OH-terminated α-cristobalite SiO2(101) with 4.9 single Si-OH groups per nm², band of the antisymmetric Si-O stretch of O bonded to two Si (one mode per cell) at the reacting site after the step O-H* + SiMe3(NMe2) → O-SiMe3* + HNMe2, computational cell 1.6 nm² in area by DFT (PBEsol) (remark: such values missed their lab check in r2SCAN+rVV10; the product may have lower forms) -> ω_harm 1066 cm-1
bare Ru(0001), band of the skeletal bend at CH bonded to two C, Pt and Ru (mixed with the bend of CH bonded to two C, Pt and Ru; the higher in wavenumber of 2 such; one mode per cell) at the reacting site after the step Pt(MeCp)Me3 → C9H15Pt* + H* (Pt(MeCp)Me3 dissociates at a C-H bond of the ring's methyl), 1.0 nm² cell by r²SCAN+rVV10 (remark: such values missed their lab check in r2SCAN+rVV10; the product may have lower forms) -> ω_harm 886 cm-1
β-Si3N4(0001) with 6.0 NH2/nm² and 6.0 NH/nm², band of the N-H stretch of hydrogen-bonded NH bonded to two Si (one mode per cell) at the reacting site after the step N-HfCl(NH2)2* + NH3 → N-Hf(NH2)3* + HCl (earlier: HfCl4 binds at N-H and loses Cl as HCl, then NH3 replaces the grafted group's Cl with NH2, releasing HCl (twice)), computational cell 1.5 nm² in area by r²SCAN+rVV10 (remark: such values missed their lab check in r2SCAN+rVV10; the product may have lower forms) -> ω_harm 3406 cm-1, harmonic frequency with H replaced by D 2490 cm-1
clean Si(100)-p(2×2) with buckled dimers, band of the N-C stretch of CH3 bonded to N (mixed with the N-C stretch of CH2 bonded to C and N; rock of CH3 bonded to N; the higher in wavenumber of 2 such; one mode per cell) at the reacting site after the step Hf(NEtMe)4 → Hf(NEtMe)3* + NEtMe*, computational cell 1.2 nm² in area by r²SCAN+rVV10 (remark: the product may have lower forms) -> ω_harm 1167 cm-1
GaN(10-10), with one NH2 on each top Ga and one H on each top N, band of the Ga-N stretch of NH2 bonded to Ga (mixed with the antisymmetric Ga-N stretch of NH bonded to three Ga; 6 modes per cell), 1.0 nm² cell by rev-vdW-DF2 -> intensity-weighted centroid of the harmonic frequencies 593 cm-1
clean Ir(111), band of the antisymmetric C-H stretch of CH3 bonded to N (the 3rd highest in wavenumber of 3 such; 3 modes per cell) at the reacting site after the step Hf(NMe2)4 → Hf(NMe2)3* + NMe2*, computational cell 1.0 nm² in area by rev-vdW-DF2 (remark: such values missed their lab check in r2SCAN+rVV10; the product may have lower forms) -> intensity-weighted centroid of the harmonic frequencies 2863 cm-1
amorphous InGaZnO4 with 6.9 OH/nm², band of the symmetric C-H stretch of CH3 bonded to C (2 modes per cell) at the reacting site after the step O-AlMe(OiPr)* + H2O → O-Al(OH)(OiPr)* + CH4 (earlier: AlMe2(OiPr) monomer binds at O-H and loses Me as CH4), computational cell 1.2 nm² in area by r²SCAN+rVV10 (remark: such values missed their lab check in r2SCAN+rVV10; one small patch, and a learned potential made the glass; the product may have lower forms) -> intensity-weighted centroid of the harmonic frequencies 3006 cm-1, anharmonic frequency (Morse estimate) 2880 cm-1, harmonic frequency with H replaced by D 2160 cm-1
clean Cu(111), band of the symmetric Cu-O stretch of O bonded to three Cu and Ru (2 modes per cell) at the reacting site after the step RuO4 → RuO3* + O*, computational cell 0.9 nm² in area by r²SCAN+rVV10 (remark: such values missed their lab check in r2SCAN+rVV10; the product may have lower forms) -> intensity-weighted centroid of the harmonic frequencies 373 cm-1